DFT results

Task: estimate the r²SCAN result for an O atom (bonded to 1 In and 2 Ga; 3.40 Å from the defect) at interstitial H (charge +1; as a hydroxyl; nearest metals Zn at 2.5 Å, In at 2.6 Å, Ga at 2.6 Å, In at 3.3 Å and Ga at 3.4 Å) in amorphous In-Ga-Zn oxide (In:Ga:Zn = 4:2:3) (remark: not checked against measurements; a learned potential made the glass; includes a lasting rearrangement of the glass; without the cell's charged background, about 0.2 eV higher per unit of positive charge; with the core hole its sign may differ).
Answer: initial-state O 1s binding-energy shift (relative to its element's mean in the defect-free film) -0.23 eV and initial-state O 1s binding-energy shift (relative to the same atom without the defect) -0.02 eV

Task: estimate the r²SCAN result for an O atom (bonded to 3 In; 2.06 Å from the defect) at an O vacancy holding two H (charge +2; as one H on metal and a hydroxyl; the missing O was bonded to 1 In and 3 Zn; nearest metals In at 2.0 Å, Zn at 2.1 Å, Zn at 2.3 Å, Zn at 2.8 Å and Zn at 3.1 Å) in amorphous indium gallium zinc oxide with an atomic ratio of In:Ga:Zn = 3:1:1 (remark: not checked against measurements; a learned potential made the glass; without the cell's charged background, about 0.2 eV higher per unit of positive charge; with the core hole its sign may differ).
Answer: initial-state O 1s binding-energy shift (relative to its element's mean in the defect-free film) -0.18 eV and initial-state O 1s binding-energy shift (relative to the same atom without the defect) 0.24 eV

Q: What does r²SCAN give for an O atom (bonded to 2 In and 1 Zn; 2.71 Å from the defect) at an O vacancy (charge 0; the missing O was bonded to 3 In and 1 Ga; nearest metals Ga at 1.7 Å, In at 2.2 Å, In at 2.5 Å, In at 2.6 Å and Zn at 3.1 Å) in amorphous indium gallium zinc oxide with an atomic ratio of In:Ga:Zn = 1:3:2 (remark: not checked against measurements; a learned potential made the glass; with the core hole its sign may differ)?
A: The initial-state O 1s binding-energy shift (relative to its element's mean in the defect-free film) is -0.41 eV and the initial-state O 1s binding-energy shift (relative to the same atom without the defect) is 0.24 eV.

Q: What does r²SCAN give for an O atom (bonded to 2 In and 2 Zn; 3.52 Å from the defect) at interstitial H (charge -1; as H on metal; nearest metals In at 1.8 Å, In at 2.0 Å, In at 2.8 Å, In at 3.0 Å and In at 3.4 Å) in amorphous indium gallium zinc oxide with an atomic ratio of In:Ga:Zn = 3:1:2 (remark: not checked against measurements; a learned potential made the glass; usually not the lowest form at this charge; includes a lasting rearrangement of the glass; without the cell's charged background, about 0.2 eV higher per unit of positive charge; with the core hole its sign may differ)?
A: The initial-state O 1s binding-energy shift (relative to its element's mean in the defect-free film) is -0.14 eV and the initial-state O 1s binding-energy shift (relative to the same atom without the defect) is 0.07 eV.

Q: What does r²SCAN give for an O atom (neighbours Ga at 1.92 Å (which has 4 O), Ga at 1.99 Å (4 O), In at 2.10 Å (5 O), Zn at 2.32 Å (4 O); 3.8 Å from the defect) at an O vacancy (charge +2; the missing O was bonded to 2 Ga and 1 Zn; nearest metals Zn at 1.9 Å, Ga at 2.2 Å, Zn at 2.5 Å, Zn at 2.6 Å and Ga at 2.9 Å) in amorphous indium gallium zinc oxide with an atomic ratio of In:Ga:Zn = 1:1:2 (remark: not checked against measurements; a learned potential made the glass; includes a lasting rearrangement of the glass; without the cell's charged background, about 0.2 eV higher per unit of positive charge; with the core hole its sign may differ)?
A: The initial-state O 1s binding-energy shift (relative to its element's mean in the defect-free film) is 1.04 eV and the initial-state O 1s binding-energy shift (relative to the same atom without the defect) is 1.35 eV.

Q: What does r²SCAN give for an O atom (bonded to 1 In and 3 Zn; 3.98 Å from the defect) at interstitial H (charge -1; as a hydroxyl; nearest metals Zn at 2.4 Å, Ga at 2.4 Å, Zn at 2.6 Å, Ga at 2.9 Å and Zn at 3.2 Å) in amorphous indium gallium zinc oxide with an atomic ratio of In:Ga:Zn = 1:3:6 (remark: not checked against measurements; a learned potential made the glass; it may ionize in a larger cell; metals trap two of the electrons, and in HSE06 such forms are almost never as stable as charge +1; without the cell's charged background, about 0.2 eV higher per unit of positive charge; with the core hole its sign may differ)?
A: The initial-state O 1s binding-energy shift (relative to its element's mean in the defect-free film) is -0.23 eV and the initial-state O 1s binding-energy shift (relative to the same atom without the defect) is -0.42 eV.

Task: estimate the r²SCAN result for an O atom (bonded to 2 Ga and 1 Zn; 3.00 Å from the defect) at interstitial H (charge +1; as a hydroxyl; nearest metals Ga at 2.4 Å, In at 2.6 Å, Zn at 2.8 Å, Ga at 3.2 Å and Zn at 3.3 Å) in amorphous InGaZnO4 of low density (4.75 g/cm³) (remark: not checked against measurements; a learned potential made the glass; without the cell's charged background, about 0.2 eV higher per unit of positive charge; with the core hole its sign may differ).
Answer: initial-state O 1s binding-energy shift (relative to its element's mean in the defect-free film) -0.18 eV and initial-state O 1s binding-energy shift (relative to the same atom without the defect) 0.32 eV

Q: What does r²SCAN give for an O atom (bonded to 4 In; 2.78 Å from the defect) at interstitial H (charge +1; as a hydroxyl; nearest metals Zn at 2.5 Å, In at 2.7 Å, In at 2.8 Å, In at 3.2 Å and In at 3.2 Å) in amorphous In-Ga-Zn oxide (In:Ga:Zn = 2:1:1) (remark: not checked against measurements; a learned potential made the glass; without the cell's charged background, about 0.2 eV higher per unit of positive charge; with the core hole its sign may differ)?
A: The initial-state O 1s binding-energy shift (relative to its element's mean in the defect-free film) is 0.57 eV and the initial-state O 1s binding-energy shift (relative to the same atom without the defect) is 0.24 eV.

Q: What does r²SCAN give for an O atom (bonded to 4 Ga; 3.90 Å from the defect) at interstitial H (charge -1; as H on metal; nearest metals Ga at 1.5 Å, Ga at 2.9 Å, Ga at 2.9 Å, Ga at 3.0 Å and Ga at 3.0 Å) in amorphous Ga2O3 (remark: not checked against measurements; a learned potential made the glass; usually not the lowest form at this charge; includes a lasting rearrangement of the glass; without the cell's charged background, about 0.2 eV higher per unit of positive charge; with the core hole its sign may differ)?
A: The initial-state O 1s binding-energy shift (relative to its element's mean in the defect-free film) is -0.10 eV and the initial-state O 1s binding-energy shift (relative to the same atom without the defect) is -0.13 eV.

Task: estimate the r²SCAN result for an O atom (bonded to 1 In, 1 Ga and 1 Zn; 3.00 Å from the defect) at interstitial H (charge +1; as a hydroxyl; nearest metals Ga at 2.4 Å, In at 2.7 Å, In at 2.7 Å, Ga at 2.9 Å and Ga at 3.1 Å) in amorphous indium gallium zinc oxide with an atomic ratio of In:Ga:Zn = 4:1:1 (remark: not checked against measurements; a learned potential made the glass; without the cell's charged background, about 0.2 eV higher per unit of positive charge; with the core hole its sign may differ).
Answer: initial-state O 1s binding-energy shift (relative to its element's mean in the defect-free film) 0.15 eV and initial-state O 1s binding-energy shift (relative to the same atom without the defect) 0.23 eV

Task: estimate the r²SCAN result for an O atom (bonded to 4 In; 3.00 Å from the defect) at interstitial H (charge -1; as H on metal; nearest metals In at 1.7 Å, In at 2.0 Å, In at 3.0 Å, In at 3.1 Å and In at 3.1 Å) in amorphous In2O3 (remark: not checked against measurements; a learned potential made the glass; usually not the lowest form at this charge; includes a lasting rearrangement of the glass; without the cell's charged background, about 0.2 eV higher per unit of positive charge; with the core hole its sign may differ).
Answer: initial-state O 1s binding-energy shift (relative to its element's mean in the defect-free film) 0.16 eV and initial-state O 1s binding-energy shift (relative to the same atom without the defect) 0.08 eV

Q: What does r²SCAN give for an O atom (bonded to 2 In, 1 Ga and 1 Zn; 3.89 Å from the defect) at an O vacancy holding one H (charge +1; as H on metal; the missing O was bonded to 3 In and 1 Ga; nearest metals In at 1.9 Å, In at 2.2 Å, In at 2.6 Å, Ga at 2.7 Å and In at 3.8 Å) in amorphous indium gallium zinc oxide with an atomic ratio of In:Ga:Zn = 3:2:1 (remark: not checked against measurements; a learned potential made the glass; without the cell's charged background, about 0.2 eV higher per unit of positive charge; with the core hole its sign may differ)?
A: The initial-state O 1s binding-energy shift (relative to its element's mean in the defect-free film) is -0.32 eV and the initial-state O 1s binding-energy shift (relative to the same atom without the defect) is -0.01 eV.

Task: estimate the r²SCAN result for an O atom (bonded to 1 In and 3 Zn; 3.72 Å from the defect) at interstitial H (charge -1; as H on metal; nearest metals Zn at 1.7 Å, In at 1.9 Å, Zn at 2.6 Å, Zn at 2.8 Å and Zn at 3.2 Å) in amorphous oxide of In and Zn in the atomic ratio 1:3 (remark: not checked against measurements; a learned potential made the glass; usually not the lowest form at this charge; without the cell's charged background, about 0.2 eV higher per unit of positive charge; with the core hole its sign may differ).
Answer: initial-state O 1s binding-energy shift (relative to its element's mean in the defect-free film) 0.03 eV and initial-state O 1s binding-energy shift (relative to the same atom without the defect) -0.01 eV

Task: estimate the r²SCAN result for an O atom (bonded to 1 In and 2 Ga; 3.78 Å from the defect) at interstitial H (charge -1; as a hydroxyl; nearest metals In at 2.6 Å, In at 2.8 Å, Ga at 2.9 Å, Ga at 3.0 Å and Ga at 3.4 Å) in amorphous oxide of In and Ga in the atomic ratio 1:2 (remark: not checked against measurements; a learned potential made the glass; metals trap two of the electrons, and in HSE06 such forms are almost never as stable as charge +1; without the cell's charged background, about 0.2 eV higher per unit of positive charge; with the core hole its sign may differ).
Answer: initial-state O 1s binding-energy shift (relative to its element's mean in the defect-free film) 0.21 eV and initial-state O 1s binding-energy shift (relative to the same atom without the defect) -0.30 eV

Q: What does r²SCAN give for an O atom (bonded to 4 In; 3.49 Å from the defect) at interstitial H (charge -1; as H on metal; nearest metals In at 1.8 Å, In at 2.1 Å, In at 3.1 Å, In at 3.5 Å and In at 3.7 Å) in amorphous In-Ga oxide (In:Ga = 3:1) (remark: not checked against measurements; a learned potential made the glass; usually not the lowest form at this charge; without the cell's charged background, about 0.2 eV higher per unit of positive charge; with the core hole its sign may differ)?
A: The initial-state O 1s binding-energy shift (relative to its element's mean in the defect-free film) is -0.20 eV and the initial-state O 1s binding-energy shift (relative to the same atom without the defect) is -0.11 eV.

Q: What does r²SCAN give for an O atom (bonded to 1 In, 1 Ga and 2 Zn; 2.52 Å from the defect) at an O vacancy holding one H (charge -1; as H on metal; the missing O was bonded to 2 In and 2 Zn; nearest metals Zn at 2.0 Å, In at 2.1 Å, In at 2.3 Å, Zn at 2.4 Å and Ga at 2.7 Å) in amorphous indium gallium zinc oxide with an atomic ratio of In:Ga:Zn = 2:1:2 (remark: not checked against measurements; a learned potential made the glass; it may ionize in a larger cell; metals trap two of the electrons, and in HSE06 such forms are almost never as stable as charge +1; without the cell's charged background, about 0.2 eV higher per unit of positive charge; with the core hole its sign may differ)?
A: The initial-state O 1s binding-energy shift (relative to its element's mean in the defect-free film) is 0.65 eV and the initial-state O 1s binding-energy shift (relative to the same atom without the defect) is 0.29 eV.

Task: estimate the r²SCAN result for an O atom (bonded to 1 In, 1 Ga and 1 Zn; 2.76 Å from the defect) at interstitial H (charge -1; as a hydroxyl; nearest metals In at 2.4 Å, Zn at 2.5 Å, In at 2.6 Å, Zn at 2.6 Å and Ga at 3.5 Å) in amorphous indium gallium zinc oxide with an atomic ratio of In:Ga:Zn = 1:1:4 (remark: not checked against measurements; a learned potential made the glass; it may ionize in a larger cell; metals trap two of the electrons, and in HSE06 such forms are almost never as stable as charge +1; without the cell's charged background, about 0.2 eV higher per unit of positive charge; with the core hole its sign may differ).
Answer: initial-state O 1s binding-energy shift (relative to its element's mean in the defect-free film) 0.05 eV and initial-state O 1s binding-energy shift (relative to the same atom without the defect) 0.01 eV

Task: estimate the r²SCAN result for an O atom (bonded to 1 In and 2 Ga; 2.81 Å from the defect) at interstitial H (charge +1; as a hydroxyl; nearest metals Ga at 2.5 Å, In at 2.7 Å, Ga at 2.8 Å, In at 3.1 Å and Ga at 3.2 Å) in amorphous indium gallium zinc oxide with an atomic ratio of In:Ga:Zn = 1:4:1 (remark: not checked against measurements; a learned potential made the glass; without the cell's charged background, about 0.2 eV higher per unit of positive charge; with the core hole its sign may differ).
Answer: initial-state O 1s binding-energy shift (relative to its element's mean in the defect-free film) 0.29 eV and initial-state O 1s binding-energy shift (relative to the same atom without the defect) 0.62 eV

Q: What does r²SCAN give for an O atom (bonded to 3 In; 3.80 Å from the defect) at an O vacancy holding two H (charge 0; as two H on metals; the missing O was bonded to 2 In, 1 Ga and 1 Zn; nearest metals Ga at 2.2 Å, Zn at 2.2 Å, In at 2.2 Å, In at 2.3 Å and In at 3.6 Å) in amorphous indium gallium zinc oxide with an atomic ratio of In:Ga:Zn = 10:1:1 (remark: not checked against measurements; a learned potential made the glass; with the core hole its sign may differ)?
A: The initial-state O 1s binding-energy shift (relative to its element's mean in the defect-free film) is -0.35 eV and the initial-state O 1s binding-energy shift (relative to the same atom without the defect) is 0.07 eV.

Task: estimate the r²SCAN result for an O atom (of a hydroxyl; neighbours Ga at 1.86 Å (which has 4 O), Zn at 1.93 Å (4 O); H at 1.001 Å; 1.0 Å from the defect) at interstitial H (charge +1; as a hydroxyl; nearest metals Zn at 2.3 Å, Ga at 2.4 Å, Zn at 2.6 Å, Zn at 2.8 Å and Ga at 3.1 Å) in amorphous oxide of Ga and Zn in the atomic ratio 2:1 (remark: not checked against measurements; a learned potential made the glass; without the cell's charged background, about 0.2 eV higher per unit of positive charge; with the core hole its sign may differ).
Answer: initial-state O 1s binding-energy shift (relative to its element's mean in the defect-free film) 0.44 eV and initial-state O 1s binding-energy shift (relative to the same atom without the defect) 0.89 eV

Q: What does r²SCAN give for an O atom (bonded to 3 In; 3.95 Å from the defect) at interstitial H (charge -1; as H on metal; nearest metals Zn at 1.6 Å, Zn at 1.7 Å, In at 3.0 Å, Zn at 3.3 Å and In at 3.4 Å) in amorphous oxide of In and Zn in the atomic ratio 2:1 (remark: not checked against measurements; a learned potential made the glass; usually not the lowest form at this charge; without the cell's charged background, about 0.2 eV higher per unit of positive charge; with the core hole its sign may differ)?
A: The initial-state O 1s binding-energy shift (relative to its element's mean in the defect-free film) is -0.15 eV and the initial-state O 1s binding-energy shift (relative to the same atom without the defect) is -0.04 eV.

Task: estimate the r²SCAN result for an O atom (bonded to 3 In and 1 Zn; 2.80 Å from the defect) at an O vacancy holding one H (charge +1; as H on metal; the missing O was bonded to 1 In and 2 Zn; nearest metals In at 1.8 Å, Zn at 2.1 Å, Zn at 2.7 Å, In at 3.6 Å and In at 3.6 Å) in amorphous In-Zn oxide (In:Zn = 5:1) (remark: not checked against measurements; a learned potential made the glass; without the cell's charged background, about 0.2 eV higher per unit of positive charge; with the core hole its sign may differ).
Answer: initial-state O 1s binding-energy shift (relative to its element's mean in the defect-free film) 0.47 eV and initial-state O 1s binding-energy shift (relative to the same atom without the defect) 0.46 eV

Task: estimate the r²SCAN result for an O atom (bonded to 4 Zn; 3.80 Å from the defect) at interstitial H (charge +1; as a hydroxyl; nearest metals Zn at 2.3 Å, Zn at 2.4 Å, Zn at 2.5 Å, Zn at 2.7 Å and Zn at 2.7 Å) in amorphous oxide of Ga and Zn in the atomic ratio 1:5 (remark: not checked against measurements; a learned potential made the glass; includes a lasting rearrangement of the glass; without the cell's charged background, about 0.2 eV higher per unit of positive charge; with the core hole its sign may differ).
Answer: initial-state O 1s binding-energy shift (relative to its element's mean in the defect-free film) -0.43 eV and initial-state O 1s binding-energy shift (relative to the same atom without the defect) -0.10 eV

Task: estimate the r²SCAN result for an O atom (bonded to 3 Ga; 3.68 Å from the defect) at interstitial H (charge -1; as a hydroxyl; nearest metals Ga at 2.5 Å, Ga at 2.5 Å, Ga at 2.7 Å, Ga at 3.0 Å and Ga at 3.1 Å) in amorphous oxide of In and Ga in the atomic ratio 1:5 (remark: not checked against measurements; a learned potential made the glass; metals trap two of the electrons, and in HSE06 such forms are almost never as stable as charge +1; includes a lasting rearrangement of the glass; without the cell's charged background, about 0.2 eV higher per unit of positive charge; with the core hole its sign may differ).
Answer: initial-state O 1s binding-energy shift (relative to its element's mean in the defect-free film) -0.13 eV and initial-state O 1s binding-energy shift (relative to the same atom without the defect) -0.05 eV

Task: estimate the r²SCAN result for an O atom (bonded to 3 In; 3.49 Å from the defect) at interstitial H (charge +1; as a hydroxyl; nearest metals Ga at 2.4 Å, In at 2.6 Å, In at 2.6 Å, In at 2.9 Å and In at 3.2 Å) in amorphous oxide of In and Ga in the atomic ratio 1:1 (remark: not checked against measurements; a learned potential made the glass; without the cell's charged background, about 0.2 eV higher per unit of positive charge; with the core hole its sign may differ).
Answer: initial-state O 1s binding-energy shift (relative to its element's mean in the defect-free film) -0.03 eV and initial-state O 1s binding-energy shift (relative to the same atom without the defect) 0.02 eV

Task: estimate the r²SCAN result for an O atom (neighbours Zn at 1.94 Å (which has 4 O), In at 2.04 Å (5 O), In at 2.05 Å (5 O); 3.08 Å from the defect) at an O vacancy (charge 0; the missing O was bonded to 2 In and 1 Zn; nearest metals Zn at 1.7 Å, In at 1.9 Å, In at 2.1 Å, In at 3.3 Å and Zn at 3.5 Å) in amorphous indium gallium zinc oxide with an atomic ratio of In:Ga:Zn = 2:1:3 (remark: not checked against measurements; a learned potential made the glass; it may ionize in a larger cell; with the core hole its sign may differ).
Answer: initial-state O 1s binding-energy shift (relative to its element's mean in the defect-free film) -0.97 eV and initial-state O 1s binding-energy shift (relative to the same atom without the defect) 0.20 eV

Task: estimate the r²SCAN result for an O atom (neighbours Zn at 1.98 Å (which has 4 O), In at 2.14 Å (5 O), In at 2.20 Å (5 O), In at 2.27 Å (6 O); 2.69 Å from the defect) at an O vacancy holding one H (charge +1; as H on metal; the missing O was bonded to 3 In and 1 Ga; nearest metals Ga at 1.8 Å, In at 2.2 Å, In at 2.3 Å, In at 2.3 Å and In at 3.4 Å) in amorphous indium gallium zinc oxide with an atomic ratio of In:Ga:Zn = 5:1:3 (remark: not checked against measurements; a learned potential made the glass; without the cell's charged background, about 0.2 eV higher per unit of positive charge; with the core hole its sign may differ).
Answer: initial-state O 1s binding-energy shift (relative to its element's mean in the defect-free film) 0.24 eV and initial-state O 1s binding-energy shift (relative to the same atom without the defect) 0.40 eV